DFT results

Calculations on the reaction Si4H10(g) → Si2H5* + Si2H5* (dissociative adsorption) at two bonded surface atoms (bare Si and bare Si) on otherwise H-passivated Si(110) surface (1.25 nm² surface cell) with RPBE//r2SCAN+rVV10 (remark: not checked against measurements) yield an E_ads before reaction (negative = bound) of 0.38 eV and a reaction energy ΔE, separated reactants → product of -1.20 eV. With HSE06 on r2SCAN geometries, we obtain for an O atom (bonded to 2 In, 1 Ga and 1 Zn at 1.80 to 2.48 Å) in amorphous InGaZnO4 of low density (5.53 g/cm³) (defect-free, quenched sample 5) (remark: such values missed their lab check; a learned potential made the glass) a ¹⁷O quadrupolar coupling constant C_Q of 2.88 MHz. With r2SCAN+rVV10 with HSE06 band edges, we obtain for an interstitial fluorine atom in cristobalite-like germanium diselenide (#122) (growth conditions chosen to minimise the dopant's formation energy, F chemical potential -3.01 eV referenced to the element) (remark: a lower state may be missing; not checked against measurements) a defect formation energy at the valence band maximum (q = +1) of 0.45 eV, a defect formation energy at the valence band maximum (q = -1) of 2.35 eV and a midgap formation energy of 1.16 eV. With DD-RSH-CAM, we obtain for a substitutional boron impurity at the oxygen site in HfZrO4 (HZO) (#4) (chemically ordered alloy, host site 2a with 2 Zr/1 Hf/1 O coordination, d_avg = 2.21 Å) a d_min(B–O), q = +3 of 1.48 angstrom, a B dopant offset from the lattice site at q = +3 of 1.27 angstrom, a d_min(B–O), q = +2 of 1.44 angstrom, a B dopant offset from the lattice site at q = +2 of 1.39 angstrom, a d_min(B–O), q = +1 of 1.50 angstrom and a B dopant offset from the lattice site at q = +1 of 1.30 angstrom. Calculations on a free-standing (111) slab, 0.93 nm thick, of NiSi2 (nickel disilicide) (#225) (9 atomic layers thick, terminated on each side by Si 0.78 Å above the next Ni plane before relaxation, current in the [10-1] direction at 300 K) with PBEsol on rescaled r2SCAN geometries (remark: not checked against measurements) yield a ballistic electrical conductance per unit transverse length of 6.79 G₀/nm, a Sharvin conductance per unit area of 0.563 ×10¹⁵ S/m², an area-normalized ballistic conductance relative to bulk of 0.964 and a ratio of electrical conductivity to that of the bulk for a common constant relaxation time of 0.932. Calculations on a nitrogen–tin defect pair (N_O–Sn_Si) in quartz (silica) (#154) (charge 0, C1 symmetry, atom: the defect's N, with 1 Si and 1 Sn as neighbours) with r²SCAN yield an on-site force constant along the stiffest axis (all other atoms fixed) of 38.0 eV/Å², an on-site force constant along the intermediate principal axis (all other atoms fixed) of 11.2 eV/Å² and an on-site IFC (softest axis, other atoms fixed) of 3.12 eV/Å². Calculations on a free-standing 0.46 nm diameter [110] nanowire of Pt (Fm-3m) (3 atoms per repeat, 300 K, current along the wire) with RPBE on rescaled PBEsol geometries (remark: not checked against measurements; functionals differ widely on its moments; its moments gain little, and may vanish with more k-points) yield a Sharvin conductance of 4.56 G₀, a Sharvin conductance per unit area of 2.09 ×10¹⁵ S/m², an area-normalized ballistic conductance relative to bulk of 1.04, a ratio of electrical conductivity to that of the bulk for a common constant relaxation time of 1.05 and a relative contribution of the majority spin channel to the total ballistic conductance of 55 %. With r2SCAN on r2SCAN+rVV10 geometries, we obtain for a surface O atom (bonded to 4 Mg, and to Si of the adsorbate; 0.5 Å above the adsorbate-free surface's top heavy atom) beside the adsorbed product of the step SiMe3(NMe2) → SiMe3* + NMe2* on bare MgO(100) surface (adsorption density 0.71 nm⁻²) (remark: the product may have lower forms) an O Bader charge (ground state) of -1.70 e and a Bader charge on O in the core-hole state, including the charge of the hole of -0.98 e. With B2GP-PLYP-D3(BJ)//ωB97X-D3(BJ), we obtain for the gas-phase dissociative ionization e⁻ + NbO2Cl → NbO2⁺ + Cl + 2 e⁻ (remark: not checked against measurements) an Eth (thermochemical, 0 K) of 12.42 eV. With HSE06, we obtain for Cl on Se's site in free-standing monolayer WSSe (Janus 2H) (remark: not checked against measurements) a formation energy for charge state q = 0, with μ_Se from solid Se and the other species referenced to Cl2 gas of 1.44 eV. Calculations on CH2CH* → C2H2* + H* on Mo(111) with harmonic transition-state theory on RPBE//rev-vdW-DF2 yield a decadic logarithm of the forward rate coefficient in s⁻¹ at 200 °C of 9.1, a decadic logarithm of the forward rate coefficient in s⁻¹ at 300 °C of 9.7, a decadic logarithm of the forward rate coefficient in s⁻¹ at 400 °C of 10.2 and a lg(k_rev/s⁻¹) at 300 °C, site-normalised, unit coverages of 3.6. With HISS, we obtain for O-vacancy defect near the interface of an amorphous ZrO2 film on amorphous Al2O3 (distance to interface 1 = 0.1 Å, in a-Al2O3, neighbors 1 × Al, 2 × Zr, EF − E_VBM(a-ZrO2) = 0, μ from the O2 molecule) (remark: one site in one model; a nearby site is lower; a lower state of another sort isn't counted; not checked against measurements) a ΔHf (q = 0) of 6.99 eV.